Sc$_{2}$SiI$_{2}$ [R-3m, No. 166] by r2SCAN+D4 -> density 4.36 g/cm³, energy above competing phases 18 meV/atom
vysotskite (PdS) [P42/m] by HSE06 -> calculated least direct gap 1.06 eV; vs experiment: band gap = 1.6 eV (approximate, n-type)
TaZnAl(110) slab [Cmcm, No. 63] by r2SCAN -> work function 4.60 eV
NiAs-type ScTe by the Boltzmann equation for a metal (on r2SCAN's electron-phonon coupling, with PBEsol's spin-orbit correction) -> mean free path of electrons at 300 K in r2SCAN, with any correction for spin-orbit coupling 4.8 nm, phonon-limited resistivity at 300 K in r2SCAN, with any correction for spin-orbit coupling 43.59 μΩ cm, resistivity at 300 K of a square wire 8 nm wide in r2SCAN, with any correction for spin-orbit coupling 38.3 μΩ cm, Drude lifetime of the electrons at 300 K in r2SCAN, with any correction for spin-orbit coupling 11.5 fs, ratio of the highest to the lowest resistivity by direction 2.16, phonon-limited resistivity at 300 K along the best direction 27.99 μΩ cm
MgAl$_{10}$O$_{16}$ [R3m, No. 160] by HSE06, without spin-orbit coupling -> calculated band gap in the photodiode 6.57 eV
scheelite LiYF$_{4}$ by DD-r2SCANH with spin-orbit coupling -> calculated band gap 13.65 eV; vs experiment: band gap = 10.5 eV
Cs$_{2}$CaSe$_{2}$(110) slab [Ibam, No. 72] by r2SCAN+rVV10 -> surface energy 0.31 J/m2
pyrochlore La$_{2}$Ce$_{2}$O$_{7}$ by r2SCAN+rVV10 -> bulk modulus 144 GPa